Calculated properties

We ran DFT-HSE06 on a Si$_{Al}$ center in B20 AlPt (sublattice concentration 1/16) and found that its energy of substitution is 0.95 eV. We ran DFT-PBEsol on an Ag$_{Ru}$ center in Ta$_2$RuSi$_2$ (tantalum ruthenium silicide) (C2/m, No. 12) (sublattice concentration 1/6) and found that its energy of substitution is 2.95 eV. When a Br$_{S}$ center (site 2 of 3) in wurtz-stannite CdCu$_2$SiS$_4$ (sublattice concentration 1/16) is calculated with DFT-r2SCAN, the energy of substitution is 1.91 eV. We ran DFT-r2SCAN on an As$_{Sn}$ center (site 2 of 2) in NbPd$_{12}$Sn$_3$ intermetallic (P4/mmm, No. 123) (sublattice concentration 1/6) and found that its energy of substitution is 1.35 eV. We ran PET-OMat-S (machine-learned potential) on a Cl$_{N}$ center in Mn$_7$PdN$_2$ (manganese palladium nitride) (P4/mmm, No. 123) (sublattice concentration 1/8) and found that its energy of substitution is 4.39 eV. When a Pt$_{Cu}$ center in AgCu$_2$Ga$_2$ intermetallic (P4/mbm, No. 127) (sublattice concentration 1/12) is calculated with vdW-DF-cx (remark: doubtful: it includes the strain energy of another functional's geometry), the energy of substitution is -1.16 eV. When a Mg$_{Zr}$ center (next to 12 Zn and 4 Zr) in ScZr$_3$Zn$_8$ intermetallic (P3m1, No. 156) (sublattice concentration 1/9) is calculated with DFT-PBEsol, the energy of substitution is 0.48 eV. We ran revTPSS on a Sn$_{Zr}$ center (3-fold site) in MoZrCN (P3, No. 143) (sublattice concentration 1/9) (remark: doubtful: it includes the strain energy of another functional's geometry) and found that its energy of substitution is 2.76 eV. We ran DFT (LDA) on In substituting for Al (site 4 of 4) in Ga4Al4As7Sb (Cm) (1 in 8) (remark: doubtful: it includes the strain energy of another functional's geometry) and found that its energy of substitution is 0.67 eV. We ran DFT-HSE06 on a Hf$_{Ti}$ center (next to 6 Al and 6 Ti) in TiAl intermetallic (Pmma, No. 51) (sublattice concentration 1/16) and found that its energy of substitution is 0.42 eV. We ran PET-OMat-S (machine-learned potential) on a Cu$_{Rh}$ center (9-fold site) in YRh$_4$Ga$_6$ intermetallic (P$\bar{6}$m2, No. 187) (sublattice concentration 1/12) and found that its energy of substitution is 1.10 eV. When a Cu$_{Ni}$ center in ScRh$_2$Ni intermetallic (P4/mmm, No. 123) (sublattice concentration 1/8) is calculated with SevenNet-l3i5 (machine-learned potential), the energy of substitution is 0.13 eV.